According to PBEsol ΔSCF on r2SCAN+rVV10 geometries, a surface O atom (bonded to Si, and to Ta of the adsorbate; level with the adsorbate-free surface's top heavy atom; one of 2 alike) beside the adsorbed product of the step O-H* + O-TaCl4* → (O)2TaCl3* + HCl (earlier: TaCl5 binds at O-H and loses Cl as HCl) on a-SiO2 (4.1 OH/nm²) (at a coverage of 0.69/nm²) (remark: its lab check passed, but had no case like this; one small patch, and a learned potential made the glass; the surface is metastable, as it has a lower form; the product may have lower forms) has an O 1s core-level binding energy (CLBE, from the surface's pre-adsorption vacuum level, aligned to one measured peak) of 537.65 eV and an O 1s core-level shift with respect to the substrate line of -0.51 eV. According to PBEsol ΔSCF on r2SCAN+rVV10 geometries, a surface O atom (bonded to 3 Al, and to Si of the adsorbate; 0.1 Å above the adsorbate-free surface's top heavy atom) beside the adsorbed product of the step SiMe3(NMe2) → SiMe3* + NMe2* on bare α-Al2O3(0001) (coverage 0.73 per nm²) (remark: its lab check passed, but had no case like this; the product may have lower forms) has an O 1s core-level binding energy (CLBE, from the surface's pre-adsorption vacuum level, aligned to one measured peak) of 536.63 eV and an O 1s core-level shift with respect to the substrate line of 1.17 eV.